Within PET-OMAD-S (machine-learned potential), wurtzite indium phosphide (space group P63mc) ((10-10) plane strained biaxially by -4.5%) is found to have an energy relative to the unstrained cell of 38.24 meV/atom and a mean in-plane stress, positive in tension of -5.465 GPa.

Within BEEF-vdW, zinc telluride (space group P6422) ((11-20) plane strained biaxially by +2.4%) is found to have an energy relative to the unstrained cell of 7.954 meV/atom and a mean in-plane stress, positive in tension of 1.961 GPa.